Computed values

hybrid DFT (HSE06) predicts that hexagonal Nb2SiC [P63/mmc, no. 194] has an average DOS within approximately ±0.2 eV of the Fermi level of 0.274 states/eV per atom. PET-OMAD-S+D3(BJ) (machine-learned potential) predicts that rhombohedral CdLiP [R-3m, no. 166] has a GH of 36.15 GPa, an isotropic Young's modulus in the Voigt–Reuss–Hill (VRH) scheme of 90.15 GPa, a second-order elastic constant C11 of 122.2 GPa, a second-order elastic constant C12 of 38.58 GPa, a second-order elastic constant C13 of 29.82 GPa and a second-order elastic constant C33 of 97.91 GPa. DFT-PBEsol gives orthorhombic AlRuMg [Pmmm, no. 47] an average DOS within approximately ±0.2 eV of the Fermi level of 0.547 states/eV per atom, a Fermi velocity averaged over the Fermi surface of 4.776 10⁵ m/s, a spin polarisation in the vicinity of the Fermi level of -4.17 %, a GH of 51.53 GPa, an isotropic Young's modulus in the Voigt–Reuss–Hill (VRH) scheme of 132.7 GPa and a maximum atom-resolved spin moment of 0.183 μB. DFT-PBEsol predicts that orthorhombic ordered Ba0.25Sr0.5Ca0.25O [Cmmm, no. 65] (under biaxial strain of -1.6% in the (001) plane) (remark: without LO-TO splitting) has a top zone-centre optical mode of 436 cm-1. HSE12s gives rhombohedral SnAu2Sb [R-3m, no. 166] (under biaxial strain of +0.75% in the (11-20) plane) an average DOS within approximately ±0.2 eV of the Fermi level of 0.391 states/eV per atom, a Fermi velocity averaged over the Fermi surface of 11.04 10⁵ m/s, an energy difference ΔE with respect to the unstrained lattice of 0.542 meV/atom and an average of the two in-plane principal stresses (tension taken as positive) of 0.440 GPa. DFT (r2SCAN) gives rhombohedral InCd2SbO6 [R3, no. 146] an electron band mass of 0.19 m0. DFT-PBEsol gives cubic NbAlBa2O6 [Fm-3m, no. 225] a bulk modulus B0 of 173 GPa. DFT (LDA) gives trigonal Al3TlP4 [P3m1, no. 156] an elastic Debye temperature θD of 384.8 K.